Simulation summary

| Compound | Symmetry | System | Theory | Result | experimental value |
|---|---|---|---|---|---|
| CaHf3N4 | P63/mmc, no. 194 | - | GGA-PBEsol | formation energy from the elements -1.79 eV/atom | - |
| stannite Cu2CdSnS4 | I-42m | - | LC-ωPBE | calculated max. energy gap near EF 6.165 eV; calculated HOMO-LUMO gap 6.165 eV | band gap 1.41 eV |
| Ba2Zn | I4/mmm | - | LDA | average DOS within approximately ±0.2 eV of the Fermi level 0.883 states/eV per atom; average vF 4.618 10⁵ m/s | - |
| CdCuInS4Zn | I-4, no. 82 | - | PET-OMat-S (machine-learned potential) | incompressibility 63 GPa | - |
| SeSnTeZn | Cm, no. 8 | neutral Zn monovacancy, 36-site supercell, all Δμ = 0 relative to the elemental phases | rVV10 | formation energy E_f 1.06 eV | - |
| Nb2W2S7Te | P1 | neutral Nb vacancy (4-fold site), 24-atom cell | HSE06+D3(BJ) | average DOS within approximately ±0.4 eV of the Fermi level 0.270 states/eV per atom | - |
| Co2Fe7 | P-3m1, no. 164 | Al-on-Fe substitution (next to 4 Co and 4 Fe), 1 of 28 replaced | r²SCAN | average DOS within approximately ±0.4 eV of the Fermi level 0.497 states/eV per atom; spin polarization near the Fermi level -42.57 %; total magnetization of the cell 85.43 Bohr magnetons; largest local magnetic moment (spin contribution) 2.902 Bohr magnetons | - |
| AcH6Ir | R-3m, no. 166 | Ce-on-Ac substitution, 1 of 4 replaced | HSE | calculated HOMO-LUMO gap 3.654 eV; total magnetization of the cell 1 Bohr magnetons; largest local magnetic moment (spin contribution) 0.978 Bohr magnetons | - |